According to RPBE, CuO in P42/mmc, #131 has an energy of formation of -0.46 eV per atom. Experiment gives CuO (monoclinic, C2/c) a formation enthalpy of -156 kJ/mol.
At the LDA level, Pb6SSe5 in C2/m, #12 shows a shear modulus (Hill average) of 34.51 GPa, a Young's modulus (Hill average) of 86.85 GPa and a Poisson's ratio (Hill average) of 0.258.
According to PBE, a neutral Al-on-In antisite (site 1 of 2) in In2Ga3AlSb6 in P3m1 (36-atom cell, from the pure elements) has a defect formation energy of -0.20 eV.
According to PBEsol, Se substituting for N (SeN) (site 1 of 2) in β-Ge3N4 in P63/m, #176 (1 in 16) has a lattice constant a of 8.280 Å, a lattice constant c of 3.146 Å, a mean distance from the doped site to its 3 nearest neighbours of 2.354 Å and a change in volume per atom of 6.280 %.